Calculations on V6Cr5Zn in Immm with GGA-PBEsol yield a volume per atom of 12.1 Å3/atom.